| compound | space group | theory | vt (polycrystal) [km s⁻¹] | Debye temperature ΘD from the average sound velocity [K] |
|---|---|---|---|---|
| Hf4Zr2S3 | P-1 | DFT-r2SCAN | 2.595 | 319.8 |
| NiCoMn₆P₈ | Cm, monoclinic | MACE-MPA-0 (machine-learned potential) | 4.484 | 657.2 |
| Ir₄MnCrTi₆ | Amm2, orthorhombic | PET-OMat-S (machine-learned potential) | 2.937 | 400.5 |
| ZrHf₃Sn₄S₁₂ | Pm, monoclinic | PET-OMAD-S (machine-learned potential) | 1.921 | 223.3 |
| Cu₆Ni₄Rh₃Co | Pm, monoclinic | PET-OMat-S (machine-learned potential) | 2.793 | 404.9 |
| Zn₂Mg₆Se₅STe₂ | Fmm2, orthorhombic | SevenNet-0 (machine-learned potential) | 2.120 | 235.5 |
| Nb₃TaTiC₄ | Cm, monoclinic | PET-OMat-S (machine-learned potential) | 4.178 | 596.5 |
| Rh₂IrS₈ | P-1, triclinic | PET-MAD-S 1.6 (machine-learned potential) | 3.213 | 415.9 |
| AgNi₂Co₂Nb | Imm2, orthorhombic | DFT-PBEsol | 3.290 | 474.7 |